Simulation summary

Formula & Space group & Method & Remark & Result \\
\hline
Hf₅BN₄ & I4/m & PET-OMAD-S (machine-learned potential) & - & shear modulus (Hill average) 154.0 GPa; Young's modulus (Hill average) 379.9 GPa; elastic constant C11 482.3 GPa; elastic constant C12 130.2 GPa; elastic constant C13 96.31 GPa; elastic constant C33 529.9 GPa \\
BaMgInSn2 & I-4m2 & SevenNet-0 (machine-learned potential) & - & shear modulus (Hill average) 7.81 GPa; Young's modulus (Hill average) 21.74 GPa; elastic constant C11 46.34 GPa; elastic constant C12 21.79 GPa; elastic constant C13 29.22 GPa; elastic constant C33 47.64 GPa \\
IrPdNi₂Si₂ & P4mm & SevenNet-l3i5 (machine-learned potential) & - & shear modulus (Hill average) 57.43 GPa; Young's modulus (Hill average) 160.1 GPa; elastic constant C11 306.9 GPa; elastic constant C12 233.5 GPa; elastic constant C13 198.8 GPa; elastic constant C33 383.2 GPa \\
Fr₂CaZnI₆ & P-3m1 & PET-MAD-S 1.6 (machine-learned potential) & - & shear modulus (Hill average) 6.54 GPa; Young's modulus (Hill average) 16.41 GPa; elastic constant C11 24.99 GPa; elastic constant C12 7.59 GPa; elastic constant C13 2.83 GPa; elastic constant C33 23.93 GPa \\
TaNb₂AsBi₂ & Imm2 & PET-OMAD-S (machine-learned potential) & - & shear modulus (Hill average) 54.31 GPa; Young's modulus (Hill average) 143.0 GPa; Poisson's ratio (Hill average) 0.317; longitudinal speed of sound in a polycrystal 4.199 km/s; transverse speed of sound in a polycrystal 2.175 km/s; elastic Debye temperature 263.9 K \\
ZrPt₆Si₄ & P-6m2 & DFT-PBEsol & - & shear modulus (Hill average) 49.69 GPa; Young's modulus (Hill average) 138.8 GPa; elastic constant C11 296.3 GPa; elastic constant C12 202.5 GPa; elastic constant C13 176.2 GPa; elastic constant C33 309.4 GPa \\
Mg3Rh2PdIn3 & P-62m & PET-OMat-S (machine-learned potential) & - & shear modulus (Hill average) 31.81 GPa; Young's modulus (Hill average) 85.09 GPa; elastic constant C11 144.2 GPa; elastic constant C12 74.57 GPa; elastic constant C13 69.62 GPa; elastic constant C33 94.09 GPa \\
CaPtMnSi₂ & I-4m2 & MACE-MPA-0 (machine-learned potential) & - & shear modulus (Hill average) 58.87 GPa; Young's modulus (Hill average) 147.9 GPa; elastic constant C11 176.3 GPa; elastic constant C12 47.91 GPa; elastic constant C13 72.89 GPa; elastic constant C33 171.3 GPa \\
FeIrRh₃ & Cm & PET-OMat-S (machine-learned potential) & not the ground state & shear modulus (Hill average) 164.7 GPa; Young's modulus (Hill average) 393.9 GPa; highest zone-centre vibration of the computed cell 227.4 cm⁻¹; energy of mixing from FeIr4 and FeRh4 in the I4/m structure -10.30 meV/atom; Poisson's ratio (Hill average) 0.196; longitudinal speed of sound in a polycrystal 5.626 km/s \\
MgBi₂F₁₂ & P-1 & PET-MAD-S 1.6+D3(BJ) (machine-learned potential) & - & shear modulus (Hill average) 19.44 GPa; Young's modulus (Hill average) 46.37 GPa; Poisson's ratio (Hill average) 0.192 \\
Sr₂GaO₄ & I4/mmm & DFT-HSE06 & - & shear modulus (Hill average) 29.45 GPa; Young's modulus (Hill average) 81.44 GPa; elastic constant C11 180.2 GPa; elastic constant C12 70.93 GPa; elastic constant C13 80.37 GPa; elastic constant C33 227.2 GPa \\
Li₂SrSnTe₂Se₂ & Fmm2 & MACE-MPA-0 (machine-learned potential) & - & shear modulus (Hill average) 11.81 GPa; Young's modulus (Hill average) 30.77 GPa; highest zone-centre vibration of the computed cell 327.5 cm⁻¹; energy of mixing from Li2SrSnSe4 and Li2SrSnTe4 in the I-42m structure 13.21 meV/atom; Poisson's ratio (Hill average) 0.303; longitudinal speed of sound in a polycrystal 3.042 km/s \\
CrCo₂Ni₂ & C2/m & PET-OMat-S (machine-learned potential) & - & shear modulus (Hill average) 107.1 GPa; Young's modulus (Hill average) 266.1 GPa; highest zone-centre vibration of the computed cell 265.6 cm⁻¹; energy of mixing from CrCo4 and CrNi4 in the I4/m structure 15.77 meV/atom; Poisson's ratio (Hill average) 0.242; longitudinal speed of sound in a polycrystal 5.971 km/s \\
ordered Ge₀.₅Sn₀.₅S₀.₅Te₀.₅ & C2/m & SevenNet-l3i5 (machine-learned potential) & - & shear modulus (Hill average) 22.14 GPa; Young's modulus (Hill average) 57.39 GPa; Poisson's ratio (Hill average) 0.296; longitudinal speed of sound in a polycrystal 3.697 km/s; transverse speed of sound in a polycrystal 1.989 km/s; elastic Debye temperature 223.1 K \\
TaCo₂As₂ & P-3m1 & PET-OMat-S (machine-learned potential) & - & shear modulus (Hill average) 45.81 GPa; Young's modulus (Hill average) 125.5 GPa; elastic constant C11 225.2 GPa; elastic constant C12 122.8 GPa; elastic constant C13 128.7 GPa; elastic constant C33 238.7 GPa \\
In₄AsBi₃ & P-43m & SevenNet-0 (machine-learned potential) & - & shear modulus (Hill average) 9.85 GPa; Young's modulus (Hill average) 26.90 GPa; elastic constant C11 43.93 GPa; elastic constant C12 28.05 GPa; elastic constant C44 11.38 GPa; Poisson's ratio (Hill average) 0.365 \\